Within DFT-PBEsol, Ba2Si3 (space group Cmcm) is found to have a calculated VBM–CBM gap of 0.00 eV.